* CuPt2Ti2 (P4/mbm, #127): DFT (r2SCAN) lightness (L*) 79, a* -2, b* value 7, metric chroma C*_ab 7
* NiAsS (P213): r2SCAN with spin–orbit coupling μ_orb of Ni (spins ∥ a) 0.017 μ_B
* GaScZnO4 (Imma, #74): DFT (r2SCAN) ΔE_hull 54 meV per atom, energy of cohesion 5.38 eV per atom, density 5.22 g/cc
* Pt4NiSr2Si3 (P-4m2, #115): DFT (r2SCAN) V/N 18.2 Å3/atom
* WIrCsO6 (Imma, #74): DFT (r2SCAN) number of electrons in occupied 5p states per Cs atom 6.0, band center ε_5p − E_F of occupied Cs states -7.51 eV, number of electrons in occupied 5d states per Ir atom 6.3, band center ε_5d − E_F of occupied Ir states -4.58 eV, number of electrons in occupied 5d states per W atom 3.1, band center ε_5d − E_F of occupied W states -5.69 eV
* Ru2Sc2C3 (C2/m, #12), 99Ru Mössbauer spectroscopy: DFT (r2SCAN) δ_IS (Ru, rel. to Ru metal) -0.07 mm/s, Ru quadrupole coupling constant -0.44 mm/s, V_zz at the Ru nucleus -5.74 ×10²¹ V/m², electric field gradient asymmetry η at the ruthenium nucleus 0.87
* CuNi4Ca2Ge3 (P-4m2, #115): DFT (r2SCAN) V_zz at the Ca nucleus 0.49 ×10²¹ V/m², electric field gradient asymmetry η at the calcium nucleus 0.12, Ca quadrupolar coupling magnitude 0.483 MHz, highest ν_NQR(Ca) 0.103 MHz, V_zz at the Cu nucleus 1.49 ×10²¹ V/m², electric field gradient asymmetry η at the copper nucleus 0.00
* Zn3Au2Ag3 (Pmmm, #47): DFT (r2SCAN) V/N 16.1 Å3/atom
* Cr4MoW3 (P4/mmm, #123): DFT (r2SCAN) G 138 GPa, elastic modulus 355 GPa, Poisson's ratio (μ) 0.29, density 13 g/cc, hydrostatic bulk modulus 278 GPa, A^U 0.25
* IrMgBa2O6 (Fm-3m, #225): DFT (r2SCAN) mean Ir spin magnetic moment including the spin polarization it induces 2.8 μ_B
* Cu2SnTe2 (C2/c): r2SCAN with spin–orbit coupling spin splitting of the valence band 0.00 meV, linear-in-k valence-band spin-splitting parameter 0.00 eV Å, spin-splitting energy ΔE (CB) 0.00 meV, spin-splitting coefficient α_CB 0.00 eV Å
* aluminum bromide (C2/m, #12): r2SCAN+rVV10 first-neighbor distance r(Al–Br) 2.50 Å